Compound & Space group & System & Theory & Remark & Result \\
\hline
ordered Hf$_{0.5}$Zr$_{0.5}$Br$_{2}$Cl$_{2}$ & P2 & - & DFT-r2SCAN & doubtful: it includes the strain energy of another functional's geometry & formation energy -1.94 eV per atom \\
PtAs$_{2}$ (platinum diarsenide) & P$\bar{3}$m1 & (10$\bar{1}$1) facet, film 10.5 angstroms in thickness & DFT-PBE & - & mean distance to the nearest neighbour 2.498 Å; distance between the film's outermost nuclei 7.980 Å; shortest distance between two atoms 2.462 Å \\